HSE06 on r2SCAN geometries gives a Ga atom (bonded to 4 O; 3.74 Å from the defect) at interstitial H (charge -1; as a hydroxyl; nearest metals Ga at 2.6 Å, Ga at 2.6 Å, Zn at 3.1 Å, Zn at 3.1 Å and Zn at 3.2 Å) in amorphous InGaZnO4 (cooled at 3 K/ps) (remark: such values missed their lab check; a learned potential made the glass; metals trap two of the electrons, and in HSE06 such forms are almost never as stable as charge +1; includes a lasting rearrangement of the glass) a quadrupole coupling C_Q of ⁷¹Ga of 12.4 MHz.
DFT (r2SCAN) gives a Ga atom (bonded to 4 O at 1.84 to 1.90 Å) (the lower in coupling of 2 such) in amorphous InGaO_x (In/Ga = 1/1) (defect-free quenched configuration #1) (remark: such values missed their lab check; a learned potential made the glass; the sign means little, as η is near 1) a quadrupole coupling C_Q of ⁷¹Ga of -10.0 MHz and a field-gradient asymmetry η of 0.97.
LAK on r2SCAN geometries predicts that a Ga atom (bonded to 5 O; to 4 O without the defect; 3.90 Å from the defect) at an O vacancy (charge +2; the missing O was bonded to 3 Ga; nearest metals Ga at 2.1 Å, Ga at 2.4 Å, Ga at 3.0 Å, Ga at 3.2 Å and Ga at 3.5 Å) in non-crystalline Ga2O3 (remark: such values missed their lab check; a learned potential made the glass; the structure isn't a minimum in HSE06; includes a lasting rearrangement of the glass) has a quadrupole coupling C_Q of ⁷¹Ga of 32.0 MHz.
DFT (r2SCAN) gives a Ga atom (neighbours O at 1.80, 1.82 and 1.85 Å; H at 1.67 Å; nearest metal Ga at 2.83 Å; 1.67 Å from the defect) at an O vacancy holding one H (charge +1; as H on metal; the missing O was bonded to 2 Ga and 1 Zn; nearest metals Ga at 2.0 Å, Ga at 2.0 Å, Zn at 2.9 Å, Ga at 3.2 Å and Ga at 3.3 Å) in a-InGaZnO (In:Ga:Zn = 1:3:2) (remark: such values missed their lab check; a learned potential made the glass) a quadrupole coupling C_Q of ⁷¹Ga of 15.1 MHz and a field-gradient asymmetry η of 0.87.
DFT (r2SCAN) gives a Ga atom (with a share of the trapped electrons; neighbours O at 1.86, 1.87 and 1.91 Å; nearest metal Zn at 2.70 Å; 1.61 Å from the defect) at an O vacancy (charge 0; the missing O was bonded to 2 Ga and 1 Zn; nearest metals Zn at 1.6 Å, Ga at 1.6 Å, Ga at 1.6 Å, Ga at 3.1 Å and Ga at 3.3 Å) in a-InGaZnO (In:Ga:Zn = 1:2:1) (remark: such values missed their lab check; a learned potential made the glass) a quadrupole coupling C_Q of ⁷¹Ga of 8.8 MHz and a field-gradient asymmetry η of 0.55.
LAK on r2SCAN geometries gives a Ga atom (bonded to 4 O; to 5 O without the defect; 3.77 Å from the defect) at interstitial H (charge +1; as a hydroxyl; nearest metals In at 2.4 Å, In at 2.6 Å, Ga at 2.7 Å, In at 3.1 Å and In at 3.3 Å) in amorphous In-Ga-Zn oxide (In:Ga:Zn = 2:2:1) (remark: such values missed their lab check; a learned potential made the glass; includes a lasting rearrangement of the glass) a quadrupole coupling C_Q of ⁷¹Ga of -17.6 MHz.
HSE06 on r2SCAN geometries predicts that a Ga atom (bonded to 4 O; 3.73 Å from the defect) at an O vacancy holding one H (charge -1; as H on metal; the missing O was bonded to 2 Ga and 1 Zn; nearest metals Ga at 1.9 Å, Zn at 1.9 Å, Ga at 2.4 Å, Zn at 3.2 Å and Ga at 3.3 Å) in amorphous Ga-Zn oxide (Ga:Zn = 1:1) (remark: such values missed their lab check; a learned potential made the glass; metals trap two of the electrons, and in HSE06 such forms are almost never as stable as charge +1) has a quadrupole coupling C_Q of ⁷¹Ga of 15.9 MHz.
HSE06 on r2SCAN geometries gives a Ga atom (bonded to 4 O at 1.85 to 1.90 Å) in a-InGaZnO (In:Ga:Zn = 3:1:2) (defect-free quenched configuration #6) (remark: such values missed their lab check; a learned potential made the glass) a quadrupole coupling C_Q of ⁷¹Ga of 14.9 MHz.
DFT (r2SCAN) predicts that a Ga atom (neighbours O at 1.80, 1.83, 1.87 and 1.92 Å; nearest metal Ga at 2.93 Å; 1.91 Å from the defect) at an O vacancy (charge +2; the missing O was bonded to 1 In and 2 Ga; nearest metals Ga at 1.7 Å, Ga at 1.9 Å, In at 2.2 Å, In at 3.2 Å and Ga at 3.5 Å) in amorphous InGaO_x (In/Ga = 1/2) (remark: such values missed their lab check; a learned potential made the glass) has a quadrupole coupling C_Q of ⁷¹Ga of -17.7 MHz and a field-gradient asymmetry η of 0.81.
HSE06 on r2SCAN geometries predicts that a Ga atom (bonded to 5 O; 3.81 Å from the defect) at interstitial H (charge -1; as a hydroxyl; nearest metals Ga at 2.6 Å, Ga at 2.6 Å, Ga at 2.7 Å, Ga at 2.8 Å and Ga at 2.8 Å) in amorphous InGaO_x (In/Ga = 1/5) (remark: such values missed their lab check; a learned potential made the glass; metals trap two of the electrons, and in HSE06 such forms are almost never as stable as charge +1; includes a lasting rearrangement of the glass) has a quadrupole coupling C_Q of ⁷¹Ga of 12.7 MHz.